- Bi2Te3 [R-3m], sheet, 1 layer thick: PBE+D3(BJ) cleavage energy 0.5 J/m2
- orthorhombic GeSe, sheet, layer count 2: rev-vdW-DF2 cleavage energy 0.5 J/m2
- IrAsI [P3m1], sheet, 1 layer thick: PBE+D3(BJ) cleavage energy 0.8 J/m2
- 3R-WS2 [R3m], sheet, 3 layers: PBE+D3(BJ) cleavage energy 0.6 J/m2
- In2PBr [Pmn21], sheet, 1 layer thick: PET-OMat-S+D3(BJ) (machine-learned potential) cleavage energy 0.2 J/m2
- Bi2PCl2I [Pmn21], sheet, layer count 2: PBE+D3(BJ) cleavage energy 0.3 J/m2
- Mo2TeS3 [Cm], sheet, layer count 2: PET-OMAD-S+D3(BJ) (machine-learned potential) cleavage energy 0.9 J/m2
- W2MoS3Se3 [Cm], sheet, 1 layer thick: PBE+D3(BJ) cleavage energy 0.5 J/m2
- bulk Janus 3R-MoSSe, sheet, layer count 4: PBE+D3(BJ) cleavage energy 0.7 J/m2
- HfSeTe [P3m1], sheet, layer count 2: PBE+D3(BJ) cleavage energy 0.5 J/m2
- Ge2CO2 [I-4m2], sheet, layer count 2: PBE+D3(BJ) cleavage energy 0.4 J/m2
- Bi2Sb4Se2Te7 [C2/m], sheet, 1 layer thick: PBE+D3(BJ) cleavage energy 0.4 J/m2